rhombohedral RbBr3 in R-3m by MS2 -> theoretical bandgap 2.62 eV
SnGe3O8 in C2/m, +2% uniaxial strain along [100] by GW (G0W0@PBE) -> theoretical bandgap 3.11 eV
Sn2TeSe6 in P-31m by BEEF-vdW -> theoretical bandgap 0.68 eV
Pd6Si in P4/mmm by LDA -> theoretical bandgap 0.00 eV
monoclinic PdS2O5 in C2/c by r2SCANh -> theoretical bandgap 1.94 eV
Pb5CdSe3Te3 in P3m1, -4.5% biaxial strain in the (11-20) plane, other dimensions held by rev-vdW-DF2 -> theoretical bandgap 0.29 eV
1T-PtS2 in P-3m1, +3.38% shear deformation between [1-100] and [0001] by r2SCAN+D3(BJ) -> theoretical bandgap 0.68 eV; vs expt.: unstrained PtS2 (P-3m1): band gap = 0.95 eV (layer-type structure)
rhombohedral Rb2GeSe2O8 in R-3m by OFR2 -> theoretical bandgap 2.80 eV
monoclinic C6Cl4O2 in P2_1/c, P = 1.5 GPa by rVV10 -> theoretical bandgap 1.04 eV
orthorhombic SiGe3 in Imm2 by HSE06 -> theoretical bandgap 0.73 eV
WSnSeS3, 2D form by HSE12s -> theoretical bandgap 0.00 eV
tetragonal La2Pd2Tl in P4/mbm, P = 4.5 GPa by r2SCAN -> theoretical bandgap 0.00 eV